## Au7Ni2In2 (C2/m)
r2SCAN meta-GGA results
density: 14.32 g/cm³
mean distance to the nearest neighbour: 2.672 Å
lattice constant a: 8.424 Å
lattice constant b: 9.813 Å
lattice constant c: 5.388 Å
β of the conventional cell: 116.0 °

## InAlS2 (Cm), on the lattice of InAlSe2
r2SCAN meta-GGA results
elastic Debye temperature: 195.5 K

## Mo3NbAl2N2 (P3m1)
PET-MAD-S 1.6 (machine-learned potential) results
elastic constant C44: 121.5 GPa
Poisson's ratio (Hill average): 0.256
longitudinal speed of sound in a polycrystal: 6.677 km/s
transverse speed of sound in a polycrystal: 3.824 km/s
elastic Debye temperature: 539.0 K

## PbZrO3 (R-3)
HSE06 hybrid DFT results
remark: doubtful: it relaxed to a cell whose proportions differ from the given one's by over 8%
calculated smallest direct gap: 4.874 eV
shear modulus (Hill average): 16.54 GPa
Young's modulus (Hill average): 41.00 GPa
elastic constant C11: 147.2 GPa
elastic constant C12: 52.63 GPa
elastic constant C13: 6.42 GPa

## MnFe2PtCo2 (Cmmm)
DFT (PBEsol) results
formation energy: 0.0 eV/atom

## BaMgSn2O6 (R3)
DFT (PBEsol) results
volume: 13 Å³/atom

## Ba2CoAuN (P4/mmm), -1% biaxial strain in the (001) plane
PBEsol+DMFT results
largest lasting moment of a d shell in the paramagnet: 1.073 μB
largest instantaneous moment of a d shell: 1.788 μB
mass enhancement of the quasiparticles: 2.784

## Ca4N2HBr (R-3m)
r2SCAN meta-GGA results
formation energy: -1.3 eV/atom

## Pd6MnNiS8 (P2/m), +0.5% uniaxial strain along [100]
HSE06 hybrid DFT results
magnetic moment: 0.3 μB/atom

## IrRu8 (I4/mmm)
r2SCAN meta-GGA results
elastic constant C33: 537.8 GPa
elastic constant C44: 275.4 GPa
Poisson's ratio (Hill average): 0.237
longitudinal speed of sound in a polycrystal: 6.801 km/s
transverse speed of sound in a polycrystal: 3.992 km/s
elastic Debye temperature: 551.7 K

## half-Heusler ZrPtPb
DFT-LDA results
calculated band gap: 0.8 eV

## Cu2Ag7 (P-31m), at 3 GPa
EAM (force field) results
volume: 16 Å³/atom

## T-YNbO4, +2% biaxial strain in the (001) plane
HSE06 hybrid DFT results
onset of strong absorption (10 per μm): 5.701 eV
reflectance at 589 nm: 12.62 %
refractive index at 589 nm: 2.102
extinction coefficient at 589 nm: 0.000
refractive index at 193 nm: 2.821
extinction coefficient at 193 nm: 0.872

## HfCd (P4/nmm)
HSEsol results
calculated band gap: 0.0 eV

## C56H62Ge2 (P-1)
DD-r²SCANH results
calculated smallest direct gap: 2.697 eV

## GaBiS (C2/m), +1% biaxial strain in the (100) plane
HSE06+D3 results
lattice constant a: 12.20 Å
lattice constant b: 3.921 Å
lattice constant c: 7.600 Å
density: 6.111 g/cm³
mean distance to the nearest neighbour: 2.467 Å
shortest distance from Bi to its first shell of neighbours: 2.694 Å